r2SCAN+rVV10 run on α-cristobalite SiO2(101) with a single-silanol density of 4.9 nm⁻², band of the bend of CH bonded to two C and Ir (mixed with the skeletal bend at CH bonded to two C and Ir; rock of CH2 bonded to two C; the 5th highest in wavenumber of 5 such; one mode per cell) at the reacting site after the step O-H* + Ir(MeCp)(chd) → O-Ir(chd)* + MeCpH (chd = 1,3-cyclohexadiene), cell area 1.6 nm² (remark: the product may have lower forms) finished: weight of the assigned motion in the band = 40 %
r2SCAN+rVV10 run on OH-terminated amorphous InGaZnO4 (6.9 OH nm⁻²), band of the Ga-O stretch of O bonded to Ga and W (one mode per cell) at the reacting site after the step O-H* + WF6 → O-WF5* + HF, cell area 1.2 nm² (remark: one small patch, and a learned potential made the glass; the product may have lower forms; less sure, as it couples to atoms that were held) finished: weight of the assigned motion in the band = 62 %
r2SCAN+rVV10 run on Si(001)-2×1 surface without adsorbates, band of the rock of GeH2 bonded to Ge (mixed with the wag of H bonded to Ge and Si; rock of GeH2 bonded to two Ge; one mode per cell) at the reacting site after the step Ge2H6(g) → Ge2H5* + H* (at the two atoms of one dimer (bare Si and bare Ge)), cell area 2.4 nm² (remark: the product may have lower forms) finished: weight of the assigned motion in the band = 32 %